Crystal & System & Functional & Remark & Height above the adsorbate-free surface's top heavy atom [Å] \\
\hline
clean monoclinic HfO2(001) slab & N atom (in C10H30N5Ta; bonded to 2 C and Ta, and to Hf of the surface; N-C 1.47 Å, N-Ta 2.32 Å, N-surface Hf 2.16 Å) of reacted Ta(NMe2)5 (split into C8H24N4Ta (on Hf and O) and C2H6N (on Hf)), surface concentration Γ = 0.95 nm⁻² & r2SCAN+rVV10 & the surface is metastable, as it has a lower form; includes a rearrangement of the slab; other products may be lower & 1.3 \\